* C2H3ON5 (P21/m): r2SCAN+rVV10 nearest-neighbour bond length d(H–N) 1.02 angstrom, nearest-neighbour bond length d(C–O) 1.23 angstrom, shortest N–N distance 1.30 angstrom, nearest-neighbour bond length d(C–N) 1.32 angstrom
* HfTi2Ni (P4/mmm): r2SCAN meta-GGA nearest-neighbour bond length d(Ti–Ni) 2.61 angstrom, nearest-neighbour bond length d(Hf–Ti) 2.97 angstrom
* Hf2Pd2GaBi (I-42d): r2SCAN meta-GGA nearest-neighbour bond length d(Hf–Pd) 2.63 angstrom, nearest-neighbour bond length d(Pd–Ga) 2.68 angstrom, nearest-neighbour bond length d(Pd–Bi) 2.77 angstrom
* MgCu3Au4 (Pmma): r2SCAN meta-GGA nearest-neighbour bond length d(Cu–Au) 2.67 angstrom, nearest-neighbour bond length d(Mg–Au) 2.74 angstrom
* Ag2CrO4 (Fddd): r2SCAN meta-GGA nearest-neighbour bond length d(Cr–O) 1.66 angstrom, nearest-neighbour bond length d(Ag–O) 2.20 angstrom
* Rb2AgCu2F7 (I4/mmm): r2SCAN+U nearest-neighbour bond length d(Cu–F) 1.88 angstrom, nearest-neighbour bond length d(Ag–F) 2.75 angstrom, nearest-neighbour bond length d(Rb–F) 2.83 angstrom
* KAg2CuTe2 (C2/m): r2SCAN+rVV10 nearest-neighbour bond length d(Cu–Te) 2.56 angstrom, nearest-neighbour bond length d(Ag–Cu) 2.66 angstrom, nearest-neighbour bond length d(Ag–Te) 2.77 angstrom, nearest-neighbour bond length d(K–Te) 3.53 angstrom
* CaYGa (Cmcm): r2SCAN meta-GGA shortest Ga–Ga distance 2.60 angstrom, nearest-neighbour bond length d(Y–Ga) 3.04 angstrom, nearest-neighbour bond length d(Ca–Ga) 3.13 angstrom
* Ca4AgAu3 (Pmm2): r2SCAN meta-GGA nearest-neighbour bond length d(Ag–Au) 2.86 angstrom, shortest Au–Au distance 2.91 angstrom, nearest-neighbour bond length d(Ca–Au) 3.06 angstrom
* La8SiSb5 (I-4): r2SCAN+rVV10 nearest-neighbour bond length d(La–Si) 3.06 angstrom, nearest-neighbour bond length d(La–Sb) 3.21 angstrom
* Na4PuO4(OH)3·2H2O (P-1): r2SCAN meta-GGA nearest-neighbour bond length d(O–H) 0.97 angstrom, nearest-neighbour bond length d(Pu–O) 1.87 angstrom, nearest-neighbour bond length d(Na–O) 2.31 angstrom
* TbRhO3 (Pnma): r2SCAN meta-GGA nearest-neighbour bond length d(Rh–O) 2.04 angstrom, nearest-neighbour bond length d(Tb–O) 2.23 angstrom
* Cr5S4 (I4/m): r2SCAN meta-GGA nearest-neighbour bond length d(Cr–S) 2.41 angstrom
* Y12Cu6Al (Im-3): r2SCAN meta-GGA shortest Cu–Cu distance 2.43 angstrom, nearest-neighbour bond length d(Y–Cu) 2.73 angstrom, nearest-neighbour bond length d(Y–Al) 3.47 angstrom
* VW5Mo6 (Immm): r2SCAN meta-GGA nearest-neighbour bond length d(V–Mo) 2.71 angstrom, nearest-neighbour bond length d(W–Mo) 2.71 angstrom
* NbPt6Cu5 (Cmmm): r2SCAN meta-GGA nearest-neighbour bond length d(Pt–Cu) 2.65 angstrom, nearest-neighbour bond length d(Nb–Pt) 2.66 angstrom